Computed values

- ruthenium monosilicide [Pnma]: DFT (r2SCAN) shear elastic modulus 115 GPa, Young's modulus (Y) 297 GPa